Simulation summary

rock-salt indium phosphide by SOGGA => electronic DOS in a window of about ±0.4 eV centered on the Fermi energy 0.470 states/eV per atom, modulus of rigidity (Hill average) 39.25 GPa, Hill-averaged Young's modulus 102.8 GPa, elastic modulus C11 181.1 GPa, elastic modulus C12 43.92 GPa, elastic modulus C44 26.54 GPa [experimental value: InP (F-43m): shear modulus 34 GPa, Young's modulus 89 GPa]